Calculated properties

formula & space group & system & theory & remark & solute-vacancy binding energy (positive if they attract) [eV] \\
\hline
TiSi & Pnma, orthorhombic & vanadium diffusion via vacancies, on the Ti site, paired with a V_Ti, axes b < c < a & PBEsol on r2SCAN geometries & not checked against measurements & 0.17 \\
TiC & Fm-3m, cubic & La diffusion via vacancies, on the Ti sublattice, in a pair with one Ti vacancy & RPBE on r2SCAN geometries & not checked against measurements & 3.05 \\
NbB2 & P6/mmm & Fe migration by the vacancy mechanism, on Nb's site, paired with a vacancy of Nb & PBEsol on r2SCAN geometries & not checked against measurements & -0.01 \\
RhAl & Pm-3m, cubic & La diffusion via vacancies, on the Rh sublattice, in a pair with one Rh vacancy & optB86b-vdW on r2SCAN geometries & not checked against measurements; may not be converged with the cell's size; the host rearranges differently round the pair and the lone vacancy & 0.60 \\
RhSi & Pnma, orthorhombic & Mn diffusion via vacancies, Rh sublattice, paired with V_Rh, lattice parameters b < a < c & PBEsol on r2SCAN geometries & not checked against measurements & 0.14 \\
Ni3Si & Pm-3m, cubic & vanadium diffusion via vacancies, on the Ni sublattice, in a pair with one Ni vacancy & optB86b-vdW on r2SCAN geometries & not checked against measurements & 0.05 \\
Mo3Al & Pm-3n, cubic & Os diffusion via vacancies, on the Mo sublattice, in a pair with one Mo vacancy & PBEsol on r2SCAN geometries & not checked against measurements & 0.34 \\
Mo2C & Pbcn & Be migration by the vacancy mechanism, on Mo's site, paired with a vacancy of Mo, axes a < c < b & optB86b-vdW on r2SCAN geometries & not checked against measurements & 0.28 \\
Ti2N & P42/mnm, tetragonal & La diffusion via vacancies, on the Ti sublattice, in a pair with one Ti vacancy & RPBE on r2SCAN geometries & not checked against measurements; the host rearranges differently round the pair and the lone vacancy & 1.54 \\
TiN & Fm-3m, cubic & Sc diffusion via vacancies, on the Ti sublattice, in a pair with one Ti vacancy & optB86b-vdW on r2SCAN geometries & not checked against measurements & 0.02 \\
ScAl & Pm-3m & Co migration by the vacancy mechanism, on Al's site, paired with a vacancy of Al & DFT-r2SCAN & not checked against measurements & -0.05 \\
HfB2 & P6/mmm, hexagonal & Co diffusion via vacancies, on the Hf sublattice, in a pair with one Hf vacancy & optB86b-vdW on r2SCAN geometries & not checked against measurements; may not be converged with the cell's size & -0.03 \\